## B1 InAs(110) surface, d_slab = 16.0 Å
PET-MAD-S 1.6 (machine-learned potential) results
surface energy: 0.60 J m⁻²
observed: InAs (F-43m): surface energy 0.43 J/m² (single crystal, (110) face, indentation)

## LiAgCl2 in I-42d, no. 122, Cl-site S, 1 in every 16 substituted
r²SCAN50 results
calculated highest occupied to lowest unoccupied eigenvalue gap: 4.689 eV
net μ_spin per cell: 1 μ_B
maximum site-projected spin moment: 0.589 μ_B

## Sr2Pt4Al3Si in C222, no. 21, Al-site Cd (4-fold site), 1 in every 9 substituted
DFT (PBEsol) results
mean density of states in a window of roughly ±0.4 eV centred on E_F: 0.448 states/eV per atom

## Ba2SnTe3 in P-3m1, no. 164, neutral vacancy on the Te sublattice (next to 3 Ba and 3 Sn), 24-site supercell
HSE06 hybrid DFT results
calculated largest eigenvalue gap in the neighborhood of the Fermi level: 0.943 eV
calculated highest occupied to lowest unoccupied eigenvalue gap: 0.943 eV

## NiCuAl4 in P-3m1, (10-10) surface, 9.8 Å film
r2SCAN meta-GGA results
mean density of states in a window of roughly ±0.2 eV centred on E_F: 0.376 states/eV per atom

## IrRhZn4Si2, film, in (11-20) orientation,, thickness of about 8 Å, with substitution of the outermost Ir by Ru
DFT (PBEsol) results
nearest-neighbor distance averaged over all atoms: 2.417 Å
thickness between the outermost atoms: 6.095 Å
nearest-neighbor distance between a substituted site and the rest of the film: 2.239 Å

## Mo3ReS4Se4 in Imm2, no. 44, neutral vacancy on the Mo sublattice (next to 3 S and 3 Se), 24-site supercell
HSE06 hybrid DFT results
mean density of states in a window of roughly ±0.4 eV centred on E_F: 0.272 states/eV per atom

## TiSi3TaC5 in P3m1, no. 156, Ta-site Mo, 1 in every 4 substituted
r2SCAN meta-GGA results
mean density of states in a window of roughly ±0.4 eV centred on E_F: 0.180 states/eV per atom

## Mn3AuN in Pm-3m, no. 221, neutral vacancy on the N sublattice, 35-atom supercell, elemental reference states
DFT (PBEsol) results
remark: not the ground state
E_form: 2.75 eV

## CaFeC, film, in (100) orientation,, thickness t ≈ 12 Å (ordered-cell indices)
PBEsol+DMFT results
calculated VBM–CBM gap: 0.00 eV

## FePt in C2/m, (100) surface, 17.3 Å film
vdW-DF2 results
workfunction: 5.02 eV

## BaSnGe in P2/c, no. 13
HSE06 hybrid DFT results
calculated VBM–CBM gap: 0.00 eV

## Ta4V3 in P6/mmm, neutral Ta-on-V antisite, 28-atom cell, V-rich
vdW-DF3-opt2 results
remark: doubtful: it includes the strain energy of another functional's geometry
E_form: 0.34 eV

## ordered Cd0.2Hg0.4Zn0.4Se(100) surface in Imm2, no. 44, d_slab = 6.2 Å
PET-OMAD-S (machine-learned potential) results
surface energy: 0.31 J m⁻²

## NiCuS4, 2D slab
HSE12 results
mean density of states in a window of roughly ±0.4 eV centred on E_F: 0.279 states/eV per atom

## TaTi3V6W2 in R3m, no. 160
r2SCAN meta-GGA results
atomic volume: 15.3 A^3/atom